First-principles data

Calculations on an O atom (bonded to 1 In and 2 Ga; 3.47 Å from the defect) at an O vacancy holding one H (charge -1; as H on metal; the missing O was bonded to 2 In and 1 Zn; nearest metals In at 1.6 Å, In at 1.8 Å, Zn at 2.2 Å, Zn at 2.6 Å and In at 3.4 Å) in low-density non-crystalline InGaZnO4 (mass density 5.24 g/cm³) with r2SCAN (remark: not checked against measurements; a learned potential made the glass; metals trap two of the electrons, and in HSE06 such forms are almost never as stable as charge +1; without the cell's charged background, about 0.2 eV higher per unit of positive charge; with the core hole its sign may differ) yield an initial-state O 1s core-level binding energy shift relative to the O average in the defect-free film of 0.12 eV and a defect-induced initial-state shift in the O 1s binding energy of the same atom of 0.06 eV.

Calculations on the reaction of the SiO2 model cluster Si(OH)F2-OSiH3 with OH⁻ and N(CH3)4⁺ in water that breaks the Si–O bond (associative mechanism, not the lowest pathway located, 3 additional explicit waters, preformed etchant complex at 1 mol/L) with LC-ωPBE-D3(BJ)/SMD//B3LYP-D4 (remark: this method missed its lab check) yield an overall free-energy barrier ΔG‡ (25 °C, largest climb from the reactants or any earlier minimum) of 60.7 kJ/mol.

Calculations on one Fe atom on free-standing pristine monolayer 1H-TaS2 with rev-vdW-DF2 (remark: the same calculation in r2SCAN+rVV10 missed its lab check) yield a binding energy at the global-minimum site with respect to the free atom, positive if bound of 4.33 eV, an energy at the top of the pass-through barrier, relative to the atom far from the sheet of -1.99 eV, an energy at the most stable site relative to bulk Fe of 0.70 eV and a ΔE_TS for passing through the sheet (ref. bulk Fe) of 3.05 eV.

Calculations on interstitial H near the Si0.5Ge0.5/Si(001) interface, with the Si0.5Ge0.5 pseudomorphic (Si0.5Ge0.5 side of interface 1 at 8.1 Å, 1 Ge + 1 Si bonded (q = +1) and 1 Si bonded (q = -1)) with HISS (remark: one site in one model; shallow levels aren't counted) yield a stable defect charge at E_F − E_V = 0, with E_V that of Si0.5Ge0.5 of 1 e and a stable defect charge state at E_F = E_C of Si0.5Ge0.5 of -1 e.

With r²SCAN-D4//ωB97X-D3(BJ), we obtain for gas-phase SiCl2Br2 fragmenting into SiCl2Br and atomic bromine (remark: not checked against measurements) an energy required to break the bond at T = 0 K of 3.76 eV.

With ωB97X-D3(BJ), we obtain for gaseous Hf(NHSiH2NHSiH2CH3)(CH3)Cp2 a dipole moment of 1.65 D.

With r²SCAN ΔSCF, we obtain for Ga_{i} in GaN (gallium(III) nitride) (charge +1, atom: Ga with 3 N at 1.90 to 2.10 Å and 6 Ga at 2.25 to 2.71 Å, part of the defect) (remark: such values missed their lab check, which had only other elements) an E_B(Ga 2p) − E_B(Ga 2p, perfect crystal) of 0.54 eV, an initial-state contribution to the Ga 2p core-level shift relative to the perfect crystal of 1.07 eV and a final-state term of the Ga 2p CLS (referenced to the defect-free bulk) of -0.53 eV.

With ωB97M-V/SMD//B3LYP-D4 with 12 explicit outer waters and a learned potential's vibrations, we obtain for the aqueous conversion of [WO2(C2H3O2)(OH)2(H2O)]⁻ (octahedral, singlet, ligand bound by 1 carboxyl O) to [WO2(C2H3O2)(OH)2]⁻ (octahedral, singlet, ligand bound by 2 carboxyl O) (balanced by liquid water; ligand, in any protonation state: acetate) (remark: not checked against measurements; unsure by about 10 kJ/mol) a ΔG°(25 °C) of 13.0 kJ/mol.

Calculations on germanium-site gadolinium in rhombohedral germanium telluride with HSE06 yield a Gd–Te nearest-neighbour bond length for charge +1 of 3.06 angstrom and a Δr(Gd) from the lattice site, q = +1 of 0.34 angstrom.

Calculations on the gas-phase ion-pair formation e⁻ + MoCpMe2 → MoMe2⁺ + Cp⁻ + e⁻ with B2GP-PLYP-D3(BJ)//ωB97X-D3(BJ) (remark: not checked against measurements; a ground state's spin is unsure) yield a thermochemical threshold E_th(0 K) of 9.00 eV.

With DD-r²SCAN, we obtain for S on O's site in monoclinic HfO2 in P21/c (on the O site with 3 Hf neighbours at a mean 2.08 Å, net spin 0 μB at charge +6 and 1 μB at charge +5, in a metastable form at charge +6) (remark: it has rearranged away from the named sites; the same atoms are lower as another defect; one charge is never the lowest (negative U); an unsure charge correction) a trap level E_t − E_v (6+/5+) of 1.41 eV and a trap depth E_c − E_t (6+/5+) of 5.17 eV.

Calculations on In-site Be at the 90° P-core Shockley partial in InP (indium(III) phosphide) in F-43m (Burgers vector 1/6⟨112⟩, line along ⟨110⟩, glide plane (111), core structure: glide set, with the double-period reconstruction, one defect per 16.7 Å of line) with r2SCAN (remark: this method missed its lab check in Si; includes the potential of a charged line, which depends on the cell) yield a defect–dislocation binding energy for q = -1, positive for attraction of 0.49 eV.

Calculations on protonation of adsorbed acac by NH3* to form Hacac* and NH2* on Ru(0001) (Hacac: acetylacetone (enol), acac: acetylacetonate) with harmonic transition-state theory on r²SCAN+rVV10//rev-vdW-DF2 (remark: the same calculation in rev-vdW-DF2 missed its lab check on barriers) yield a log10 k_b (s⁻¹ per site, unit coverages) at 300 °C of 7.5.

Calculations on CoSi2-on-CoSi2(111) thermal ALD (Si-terminated starting surface, Co2(CO)8 pulse then SiH3CH3 pulse) (doses: 10 Pa for 2 s then 100 Pa for 10 s, with 5 s purges) with a mean-field microkinetic model on RPBE//rev-vdW-DF2 (worse than guessing on published processes) (remark: this model missed its lab check; growth from the precursor alone may be false; the model has no sink for the precursor's carbon, so any that stays limits growth; saturation is unsure, as dense layers rebuild the surface; self-limited growth, off the film's composition, with solid C favoured; not yet steady) yield a net number of Co atoms deposited per unit area per cycle at 300 °C of 0.30 atoms/nm² and a net number of Si atoms deposited per unit area per cycle at 300 °C of 0.019 atoms/nm².

With LDA, we obtain for Sr-site-substituted SrTiO3 in the perovskite structure (4 Ba per 8 f.u.) (one quasi-random cell, (001) film clamped to the lattice of SrRuO3, space group P42mc, pseudocubic axes a ≤ b, single domain at 0 K and fixed strain) (remark: the same calculation in r2SCAN+rVV10 missed its lab check; for one orientation of the dopants; the cell is polar, so this may be a frozen ferroelectric's response; omits the quantum motion that keeps real SrTiO3 non-polar) a ⟨ε_s⟩ of 160, a zero-frequency dielectric constant for E ⊥ film plane of 56.8, an ε_s along a of 211, a static relative permittivity along the b axis of 211 and a static dielectric constant along c of 56.8.

With r²SCAN on r²SCAN+rVV10 geometries, we obtain for a free-standing (100) film of 6 cation layers cut from θ (C2/m) Al2O3 (indexed on a 11.8 × 2.9 × 5.6 Å cell, 2×1 cell, with 2 NH3 taken up on each face per 33 Å² cell) (remark: not checked against measurements; some molecules are loosely bound and turn easily; sensitive to the arrangement of H) a vacuum-level difference ΔE_vac between the two sides (absolute value) of 0.00 eV.

Calculations on the aqueous cleavage of the Si-N bond of Si(OSiH3)2(NH2)-NHSiH3 (a cluster model of silicon oxynitride) by HF2⁻ (3 further explicit waters, etchant at 1 mol/L, associative path) with ωB97M-V/C-PCM//B3LYP-D4 (remark: this method missed its lab check; the change with temperature is unreliable; probably overstates the barrier, as another protonated group would leave first; ωB97M-V's Si-N barriers are far below those from measured etch rates) yield a log₁₀(k_TST/s⁻¹) per bond (80 °C, [etchant] = 1 M) of 2.9.

With r²SCAN+rVV10, we obtain for Mo on Rh(111)-supported pseudomorphic bilayer Ir (one adatom) (remark: this method missed its lab check on metal adatoms; the program warned about an electronic state; the slab's magnetism may be an artefact; the added element's arrangement is assumed) an adatom adsorption energy E_ads (gas-phase atom as zero, negative if bound) of -4.868 eV.

Calculations on β-Ga2O3:Ti (C2/m, [Ti] = 9.5×10²⁰ cm⁻³, on 2.5% of Ga sites) (neutral dopant in a periodic supercell, site coordinated by 6 O, undoped r2SCAN lattice parameters, without SOC) with TASK on r²SCAN geometries (remark: not checked against measurements) yield a mean energy of the second-lowest minority-spin Ti d level in the conduction band (above the valence band edge) of 6.80 eV, a bottom of the second-lowest minority-spin Ti d level in the conduction band (above the valence band edge) of 6.69 eV, a top of the second-lowest minority-spin Ti d level in the conduction band (above the valence band edge) of 6.96 eV, a filling of the second-lowest minority-spin Ti d level in the conduction band of 0.0 % and a share on Ti of the second-lowest minority-spin Ti d level in the conduction band of 60 %.

With LAK on r²SCAN geometries, we obtain for an In atom (neighbours O at 2.10, 2.11, 2.12, 2.16 and 2.21 Å; nearest metal Zn at 2.92 Å; 2.45 Å from the defect) at an O vacancy (charge +1; the missing O was bonded to 1 In, 2 Ga and 1 Zn; nearest metals Ga at 1.8 Å, Zn at 2.3 Å, Ga at 2.4 Å, In at 2.5 Å and Ga at 3.6 Å) in amorphous In-Ga-Zn-O (In:Ga:Zn = 1:2:1) (remark: not checked against measurements; a learned potential made the glass; the isotropic part lacks core polarization; this form is never the stable one in HSE06) an isotropic part of the ¹¹⁵In hyperfine tensor of 52.0 MHz, a principal ¹¹⁵In hyperfine coupling constant of least magnitude of 46.0 MHz, a ¹¹⁵In A-tensor principal value (middle by absolute value) of 47.0 MHz and a principal hyperfine parameter A_ii of ¹¹⁵In (largest in magnitude) of 64.0 MHz.

Calculations on (cyclopentadienyl)tris(dimethylamido)hafnium adsorbed on a full inhibitor layer of butyltrihydroxysilane (bound by Si(nBu)(OH)3 + NH2* → SiC4H11O3* + NH3; 3.4 per nm²) on a-Si3N4 slab terminated by NH2 (4.3 nm⁻²) and NH (4.3 nm⁻²) (slab cell with a surface area of 1.16 nm²) with transition-state theory on ωB97M-V//r²SCAN+rVV10 (remark: not checked against measurements; one patch of a glass that a learned potential made; the slab has a lower form; with estimated vibrations) yield a log10 of the first-order rate constant for molecular desorption in s⁻¹ at 150 °C of 9.7, a log10 of the first-order rate constant for molecular desorption in s⁻¹ at 250 °C of 11.6 and a log10 of the first-order rate constant for molecular desorption in s⁻¹ at 350 °C of 12.8.

Calculations on fluorite-type PtIn2 (relaxed using the r2SCAN functional) with HSE06 + Boltzmann transport with a constant mean free path (remark: the same calculation in r2SCAN missed its lab check) yield a normal Hall coefficient at 295 K (low field, negative for n-type conduction) of 0.650 ×10⁻¹⁰ m³/C.

Calculations on a short-circuited Pt(001)/PbTiO3(001)/Pt(001) capacitor with a tetragonal P4mm film (13 cation planes thick, ending in TiO2, fcc Pt strained to fit the film, abrupt single-domain model) with r²SCAN+rVV10 (remark: this method missed its lab check; a band edge is near the Fermi level in r2SCAN+rVV10, so carriers may spill into the film; includes any change in the interface's bonding) yield a ΔΦ_B for electrons (P away from electrode − P toward electrode) of 0.53 eV, a thick-film-scaled ΔΦ_B for electrons (P away from electrode − P toward electrode) of 0.60 eV and a λ_eff of 0.029 angstrom.

Calculations on the reaction Ba(acac)2* → Ba vacancy + Ba(acac)2(g) at a top Ba atom (originally bonded to 7 F) on BaF2(111) (1.48 nm² cell) with RPBE//r²SCAN+rVV10 (remark: not checked against measurements) yield a desorption energy of the etching product of 1.93 eV.

Calculations on the gas-phase reaction SrEt2 → SrHEt + C2H4 with r²SCAN-D4//PBE0-D3(BJ) (remark: not checked against measurements; the saddle lies below the separated products) yield a ΔH‡ (298 K), one step of 71.0 kJ/mol.

With optB88-vdW//r²SCAN+rVV10, we obtain for the reaction O-H* + MoCl5 → O-MoCl4* + HCl at a full inhibitor layer of (dimethylamino)trimethylsilane (bound by SiMe3(NMe2) + H* → SiC3H9* + C2H7N; 2.8 per nm²) on amorphous SiO2 with 4.1×10¹⁴ OH/cm² (slab cell with a surface area of 1.45 nm²) (remark: not checked against measurements; an unconfirmed saddle; one patch of a glass that a learned potential made; the slab has a lower form) an apparent barrier (transition state vs. separated reactants) of 1.60 eV, a ΔE‡ (from the adsorbed state) of 2.36 eV and a shift of the transition-state energy by the inhibitor, inhibited less uninhibited surface, each at its best site of 2.23 eV.

With r²SCAN+rVV10, we obtain for a 4-layer stack of H-MoTe2 in AbA BcB CaC BcB stacking (sites labeled bottom to top, uppercase for anions and lowercase for cations) a distance between neighboring atomic planes at the interface of layers 1 and 2 from the bottom of 3.567 angstrom, a distance between neighboring atomic planes at the interface of layers 2 and 3 from the bottom of 3.563 angstrom and a distance between neighboring atomic planes at the interface of layers 3 and 4 from the bottom of 3.568 angstrom.

Calculations on W_{Al} in AlN (aluminum nitride) (in the q = +3 charge state) with r²SCAN + T-matrix (remark: not checked against measurements; the defect's scattering is probably a little low; a weak resonance can come from the cell's size) yield a frequency of resonant phonon scattering of 3.4 THz.

Calculations on the gas-phase ion-pair formation e⁻ + ReO3(OMe) → ReO2(OMe)⁺ + O⁻ + e⁻ with B2GP-PLYP-D3(BJ)//ωB97X-D3(BJ) (remark: not checked against measurements) yield a thermochemical threshold E_th(0 K) of 13.59 eV.

With HSE06 ΔSCF, we obtain for an Al atom (bonded to 4 O at 1.75 to 1.80 Å; 3.2 Å from the defect's centre; 0.4 Å into the amorphous Al2O3 from the interface) at interstitial H (charge +1; 2.2 Å into the amorphous InGaZnO4 from the interface) in a stack of a-Al2O3 on a-InGaZnO4 (remark: atoms' shifts narrowly missed their lab check; one small model of the interface; includes a wider rearrangement of the stack; the frozen core made Al's shifts 12% off in test molecules) an Al 2p core-level shift with respect to the mean binding energy in the interior of a-Al2O3 without the defect of 0.37 eV.

With rev-vdW-DF2//r²SCAN+rVV10, we obtain for the reaction MoO2Cl2 → MoO2Cl* + Cl* at a full inhibitor layer of 1,3-dimethylimidazol-2-ylidene (bound by IMe → C5H7N2* + ½ H2; 3.4 per nm²), less one molecule per cell, on clean TiN(100) (slab cell with a surface area of 1.78 nm²) (remark: not checked against measurements; its electronic state is in doubt) an apparent barrier (transition state vs. separated reactants) of -3.05 eV, a ΔE‡ (from the adsorbed state) of 1.01 eV, a shift of the transition-state energy by the inhibitor, inhibited less uninhibited surface, each at its best site of 0.20 eV and a ΔE, separated reactants → adsorbed products of -3.30 eV.

Calculations on the aqueous oxidation of the Si-H bond of Si(NH2)3-H (a cluster model of hydrogen-rich nitride or polysilazane) by H2O2 (3 extra explicit H2O, [etchant] = 1 M, multistep oxidation pathway) with ωB97M-V/SMD//B3LYP-D4 (remark: this method missed its lab check; the vibrations don't confirm a saddle) yield an E_el(TS1, Si-O formation) − E_el(separated reactants) of 3.9 kJ/mol.